Computed values

r2SCAN+rVV10 run on YScCSe (R3m) finished: average volume per atom = 18.1 Å3/atom
optB86b-vdW run on MnP-type NiGe finished: near-Fermi-level density of states (DOS, window half-width ≈ 0.2 eV) = 0.296 states/eV per atom
DFT (PBEsol) run on cubic CsCdCl3 (Pm-3m), neutral H interstitial, 35-atom cell, from the pure elements finished: defect formation enthalpy ΔH_f = 1.34 eV
r2SCAN meta-GGA run on AlIn2As3 (No. 164), (10-10) surface, 16.9 Å thick film finished: calculated band gap E_g = 0.00 eV
DFT-LDA run on HgCa, thin film exposing the (110) face, ~10 Å thick, outermost Hg replaced by Mg finished: near-Fermi-level density of states (DOS, window half-width ≈ 0.2 eV) = 0.812 states/eV per atom
HSE06 hybrid DFT run on Mg3Ca (No. 194), (10-11) surface, 3.9 Å thick film (remark: doubtful) finished: near-Fermi-level density of states (DOS, window half-width ≈ 0.2 eV) = 0.522 states/eV per atom
HSE06 hybrid DFT run on Ti2Te3 (No. 12), (100) surface, 12.0 Å thick film (remark: doubtful) finished: calculated band gap E_g = 0.43 eV
r2SCAN meta-GGA run on LuFr3F6 (No. 87), neutral F vacancy (6-fold site), 30-atom supercell (remark: doubtful) finished: total magnetic moment per cell = 0.111 μB, maximum spin magnetic moment on a single atom = 0.004 μB
r2SCANh run on monoclinic WO3 (No. 14) finished: calculated width of the largest electronic gap close to E_F = 2.807 eV, calculated E_gap (HOMO-LUMO) = 2.807 eV; vs experiment: band gap = 2.8 eV (approximate)
r2SCAN meta-GGA run on TiNi2 (P63/mmc), Al substituting for Ni (site 1 of 2), 1 in 24 finished: near-Fermi-level density of states (DOS, window half-width ≈ 0.4 eV) = 1.225 states/eV per atom
r2SCAN+D3(BJ) run on V2NbS6 (No. 162) finished: net magnetization = 0.33 μB/atom
PET-MAD-S 1.6 (machine-learned potential) run on InSc2N (No. 194) finished: E_form = -1.35 eV/atom
HSE06 hybrid DFT run on hexagonal GeSb4Te7, Zr dopant on a Sb site (site 2 of 2), 1 out of 16 (remark: doubtful: it includes the strain energy of another functional's geometry) finished: substitution energy = -1.88 eV
DFT (PBEsol) run on Zn3RhCa2, thin film exposing the (10-10) face, thickness t ≈ 9 Å (ordered-cell indices), Ba substitution at the outermost Ca sites finished: near-Fermi-level density of states (DOS, window half-width ≈ 0.2 eV) = 0.597 states/eV per atom
r2SCAN meta-GGA run on BiSc15Te4Se4 (No. 1) finished: near-Fermi-level density of states (DOS, window half-width ≈ 0.4 eV) = 0.852 states/eV per atom
r2SCAN meta-GGA run on In5Al2N3As4 (R3m), Zn substituting for In (site 5 of 5), 1 in 15 finished: substitution energy = -0.25 eV